Task: estimate the r2SCAN+rVV10 result for a free-standing (011̄2)-cut membrane of corundum-structured Al₂O₃ (R3̄c) comprising 8 cationic layers (Miller indices referred to a 4.8 × 4.8 × 13.0 Å cell, 3 H₂O adsorbed per 24 Å² surface cell on each side) (remark: not checked against measurements).
Answer: interlayer spacing between cation layers 1 and 2 (numbered from the surface, averaged over both faces) 1.438 Å, interlayer spacing between cation layers 2 and 3 (numbered from the surface, averaged over both faces) 2.057 Å, interlayer spacing between cation layers 3 and 4 (numbered from the surface, averaged over both faces) 1.417 Å and interlayer spacing between cation layers 4 and 5 (numbered from the surface, averaged over both faces) 2.057 Å